Simulation summary

Crystal & Space group & Case & Method & Work function [eV] \\
\hline
orthorhombic LaNiSi$_2$(1 1 1) surface & Cmcm & NM calculation & r2SCAN & 3.84 \\
tetragonal IrSi$_3$Th(1 0 0) surface & I4mm & - & r2SCAN & 4.03 \\